Ta2O5 (amorphous), reaction Ta-O + H2S → Ta-SH + H-O of one molecule with one Ta-O bond, encounter complex before reaction at one 2.01 Å bond selected for a low-lying TS, attacked Ta centre with 5 O ligands, departing O linked to 3 Ta at 100° and 141° to that bond / r2SCAN+rVV10 (remark: a learned potential made the glass) / Bader charge on Ta at the site of attack 2.89 e / Bader effective charge of the departing O atom -1.27 e / Bader charge on the S atom of the molecule 0.08 e / QTAIM charge of the transferred H atom 0.03 e